Simulation summary

Compound; Space group; System; Method; Remark; Result
InGa₄As₄Sb; #8; -; DFT-HSE06; -; shortest interatomic distance 2.454 Å
Sb₂SeTe₂; #10; -; HSE06+D3(BJ); doubtful: the gap is so narrow that the bands may be inverted; conduction-band effective mass 0.08 m0
GaAl₂P₃; #186; neutral gallium-site vacancy (VGa), 36-atom supercell; WC; -; "computed maximum gap around the Fermi energy 0.916 eV; computed energy separation between the highest filled and lowest empty states 0.000 eV"
SrCo₄Ge₆; -; (001) slab, approximately 8 Å thick, indexed in the ordered unit cell, with Pb on the outermost Ge sites; MGGAC; -; density of states within about 0.2 eV of the Fermi energy 0.458 states/eV per atom
Bi2Te3-type In2Te3; R-3m; Sc substituting for In, 1 in 14; DFT-HSE06; doubtful: it includes the strain energy of another functional's geometry; substitutional energy -2.53 eV
Cd₂Hg₃S₂Te₃(112̄0); #160; 4.4 Å slab; HISS; -; CBM depth below vacuum 3.46 eV
AgInTe₂; #122; substitutional gadolinium on the silver site (GdAg), substituted fraction x = 1/8; PBEsol+U; doubtful; "cell spin magnetic moment 7.627 μ_B; max. atomic spin moment ms 7.021 μ_B"
Ni₆AuZn₅(001); #10; 6.2 Å slab; DFT-r2SCAN; -; "mean NN distance 2.480 Å; film thickness t from the outermost nuclear positions 4.387 Å; shortest interatomic distance 2.463 Å"
K₂MgSnS₄; #121; -; DFT-r2SCAN; -; bulk modulus B 28 GPa
Pt₂Ni₃(110); #139; 7.6 Å slab; r2SCAN+rVV10; doubtful: it includes the strain energy of another functional's geometry; E_surf 2.53 J m⁻²
InGa₃N₂As₂; #160; -; DFT-PBEsol; -; lowest zone-center optical phonon frequency (negative if imaginary) 28.99 1/cm
η-TiNi3; P63/mmc; (0001) surface, 6.2 Å film; DFT-PBEsol; -; density of states within about 0.2 eV of the Fermi energy 1.258 states/eV per atom
Hf₂NiSi₂; #127; -; DFT-HSE06; -; density of states within about 0.2 eV of the Fermi energy 0.276 states/eV per atom
Zr₃TaSe₈; -; isolated sheet; GFN1-xTB (tight binding); -; density of states within about 0.4 eV of the Fermi energy 0.577 states/eV per atom
SrPdRuGe2; I-4m2; neutral Ru vacancy, 25-atom cell, from the pure elements; PET-MAD-S 1.6 (machine-learned potential); -; energy of formation 0.96 eV
VRuAg₂; #129; neutral ruthenium on the silver site (Ru_Ag) (next to 8 Ag and 4 Ru), relative to the pure elements, supercell of 32 atoms; r2SCAN+SOC; doubtful: it includes the strain energy of another functional's geometry; energy of formation 1.22 eV